Calculated properties

Q: What does r2SCAN give for a Ga atom (neighbours O at 1.84, 1.85, 1.88, 1.95 and 2.07 Å; nearest metal Ga at 2.84 Å) in amorphous indium-gallium oxide (1:2 In:Ga) (no defects, quench #4) (remark: not checked against measurements; a learned potential made the glass)?
A: The initial-state Ga 1s core-level binding energy shift relative to the Ga average in the defect-free film is -0.18 eV.